First-principles data

CoFe3 [P4/mmm], +0.75% biaxial strain in the (001) plane
functional: PBEsol
density of states within about 0.2 eV of the Fermi level: 0.639 states/eV per atom
mean Fermi velocity: 3.235 10⁵ m/s
spin polarisation near the Fermi level: -3.40 %
largest spin moment on one atom: 2.537 μB
energy relative to the unstrained cell: 0.916 meV/atom
mean in-plane stress, positive in tension: 1.921 GPa